Simulation summary

1. Ti₆CrGa₅ (space group #71), (001) surface plane, slab thickness = 6.0 Å: PBEsol+DMFT max. long-lived d moment (PM state) 1.314 μ_B, largest instantaneous d-electron local moment 2.428 μ_B, quasiparticle mass enhancement 1/Z 1.470
2. Fe₅Ni₄ (space group #139), Co_Fe (next to 4 Fe and 8 Ni), 1 out of 15: PBEsol+DMFT max. long-lived d moment (PM state) 2.167 μ_B, largest instantaneous d-electron local moment 2.560 μ_B
3. FeIr₆Pt (space group #123): PBEsol+DMFT max. long-lived d moment (PM state) 1.175 μ_B, largest instantaneous d-electron local moment 2.164 μ_B
4. NiCr₂TiO₆ (space group #146), Bi_Ti, 1 out of 4: PBEsol+DMFT max. long-lived d moment (PM state) 2.907 μ_B, largest instantaneous d-electron local moment 3.057 μ_B
5. Hf₆VCN₆ (space group #139), W_Hf (site 3 of 3), 8.33% W-doped: PBEsol+DMFT max. long-lived d moment (PM state) 0.748 μ_B, largest instantaneous d-electron local moment 1.934 μ_B
6. FeCoNi₃ (space group #63): PBEsol+DMFT max. long-lived d moment (PM state) 2.432 μ_B, largest instantaneous d-electron local moment 2.694 μ_B
7. Co2FeSi (space group Fm-3m), Ga substituting for Fe, 1 in 8: PBEsol+DMFT max. long-lived d moment (PM state) 2.510 μ_B, largest instantaneous d-electron local moment 2.718 μ_B
8. niobium monosulfide (space group #156), Cd_Nb, 1 out of 18: PBEsol+DMFT max. long-lived d moment (PM state) 0.131 μ_B, largest instantaneous d-electron local moment 1.728 μ_B
9. BaCaMnTe₃ (space group #63), Sb_Te (6-fold site), 1 out of 18: PBEsol+DMFT (remark: not the ground state) max. long-lived d moment (PM state) 4.777 μ_B, largest instantaneous d-electron local moment 4.801 μ_B
10. MnFe₄PtNi₄ (space group #99): PBEsol+DMFT max. long-lived d moment (PM state) 2.910 μ_B, largest instantaneous d-electron local moment 3.238 μ_B
11. Pt₆PdNi (space group #123): PBEsol+DMFT max. long-lived d moment (PM state) 0.579 μ_B, largest instantaneous d-electron local moment 1.076 μ_B
12. HfCo₆Zn₅, thin film exposing the (010) face, parent-cubic {110} orientation, with a thickness of about 12 Å: PBEsol+DMFT max. long-lived d moment (PM state) 0.530 μ_B, largest instantaneous d-electron local moment 1.429 μ_B, quasiparticle mass enhancement 1/Z 1.803